Calculated properties

## Ru(10-10) surface carrying 13.1 adsorbed fluorine atoms per nm², with no termination before adsorption, 0.92 nm² cell
r2SCAN+rVV10 results
remark: r2SCAN+rVV10's magnetism here may be an artefact
average Bader charge, before surface modification, on surface Ru atoms that receive 1 added F: -0.03 e
⟨q_Bader⟩ after modification, surface Ru coordinated by 1 added F: 0.28 e
mean d(Ru–Ru) of intact back bonds, pre-modification, surface Ru receiving 1 added F: 2.642 Å
⟨d(Ru–Ru)⟩ of the intact back bonds after modification for surface Ru bonded to 1 of the added F atoms: 2.645 Å

## F-substituted rutile GeO2(110) (initially bare, 3.7 O/nm² replaced, 2 F per O), 1.07 nm² cell
r2SCAN+rVV10 results
remark: sensitive to the slab's thickness
average Bader charge, before surface modification, on surface Ge atoms that receive 1 added F: 2.54 e
⟨q_Bader⟩ after modification, surface Ge coordinated by 1 added F: 2.62 e
average initial length of the Ge–O back bonds left unbroken by the modification, for surface Ge atoms that bond to 1 added F: 1.893 Å
dbb(Ge–O), mean over intact back bonds, after modification, surface Ge bonded to 1 added F: 1.899 Å

## α-quartz SiO2 (0001) carrying 9.7 F/nm² and an adsorbed HF coverage of 1.4 per nm², 1.44 nm² cell
r2SCAN+rVV10 results
remark: a rebuilt layer, which a real surface needn't reach
average Bader charge, before surface modification, on surface Si atoms that receive 1 added F: 3.37 e
⟨q_Bader⟩ after modification, surface Si coordinated by 1 added F: 3.38 e
average initial length of the Si–O back bonds left unbroken by the modification, for surface Si atoms that bond to 1 added F: 1.610 Å
dbb(Si–O), mean over intact back bonds, after modification, surface Si bonded to 1 added F: 1.603 Å

## Al(100) surface carrying 9.4 adsorbed bromine atoms per nm², with no termination before adsorption, 1.27 nm² cell
r2SCAN+rVV10 results
remark: a rebuilt layer, which a real surface needn't reach
average Bader charge, before surface modification, on surface Al atoms that receive 1 added Br: 0.00 e
⟨q_Bader⟩ after modification, surface Al coordinated by 1 added Br: 0.25 e
mean d(Al–Al) of intact back bonds, pre-modification, surface Al receiving 1 added Br: 2.843 Å
⟨d(Al–Al)⟩ of the intact back bonds after modification for surface Al bonded to 1 of the added Br atoms: 2.794 Å